Crystal; System; Functional; Remark; Result
reaction MoCp(CO)2(NO)* → MoCp(CO)2* + NO* on Mo(321) precovered with 10.8 NH per nm²; cell cross-section 1.67 nm^2; harmonic transition-state theory on r2SCAN+rVV10//rev-vdW-DF2; "the same calculation in rev-vdW-DF2 missed its lab check on clean surfaces' barriers; the surface itself rearranges; an adsorbed state may be short-lived; it may split as it lands; the barrier may be far too high, as the path may not begin at the reactant's lowest pose; only an estimate, as no saddle converged; may be too fast, as any rise to the separated fragments isn't counted"; "log₁₀ of the forward rate constant kf (s⁻¹) at 200 °C 5.7; log₁₀ of the forward rate constant kf (s⁻¹) at 300 °C 6.4; log₁₀ of the forward rate constant kf (s⁻¹) at 400 °C 6.9"
the reaction (CH3)3CNH2* → CH3C(CH2)(CH3)NH2* + H* on Ir(111) precovered with 3.1 acac per nm²; 1.61 nm² cell, acac: acetylacetonate; harmonic transition-state theory on r2SCAN+rVV10//rev-vdW-DF2; "the same calculation in rev-vdW-DF2 missed its lab check on clean surfaces' barriers; the layer rearranges into a higher form than its reference, and a lower one may exist; the layer has a lower arrangement that the search missed; the search may have missed a lower arrangement of the layer; may be too fast, as any rise to the separated fragments isn't counted"; "log₁₀ of the forward rate constant kf (s⁻¹) at 200 °C 8.1; log₁₀ of the forward rate constant kf (s⁻¹) at 300 °C 8.9; log₁₀ of the forward rate constant kf (s⁻¹) at 400 °C 9.5"
Langmuir-Hinshelwood step hfac* + NH3* → Hhfac* + NH2* on Rh(100); Hhfac: hexafluoroacetylacetone (enol), hfac: hexafluoroacetylacetonate; harmonic transition-state theory on RPBE//rev-vdW-DF2; a lower minimum lies just before the saddle; "log10(kf/s⁻¹) at 200 °C, per site at unit coverages 2.6; log10(kf/s⁻¹) at 300 °C, per site at unit coverages 4.1; log10(kf/s⁻¹) at 400 °C, per site at unit coverages 5.1"
O-transfer step from adsorbed RuO(C6H6) to the Ru(0001) surface, RuO(C6H6)* → Ru(C6H6)* + O*; -; harmonic transition-state theory on RPBE//rev-vdW-DF2; an adsorbate's ring lies on the surface, and has nearly left its metal; "log₁₀ of the forward rate constant kf (s⁻¹) at 200 °C 13.0; log₁₀ of the forward rate constant kf (s⁻¹) at 300 °C 13.1; log₁₀ of the forward rate constant kf (s⁻¹) at 400 °C 13.1"